Task: estimate the TPSS result for monoclinic HfS2SeTaTe5Ti2 in Pm (remark: doubtful: it includes the strain energy of another functional's geometry).
Answer: E_mix (ref. Hf3TaS2Te5Se and Ti3TaS2Te5Se, both Pm) -13.56 meV per atom

Task: estimate the HSE06+D3(BJ) result for monoclinic Hf2S2SeTaTe5Ti in Pm (remark: doubtful: it includes the strain energy of another functional's geometry).
Answer: E_mix (ref. Hf3TaS2Te5Se and Ti3TaS2Te5Se, both Pm) -0.649 meV per atom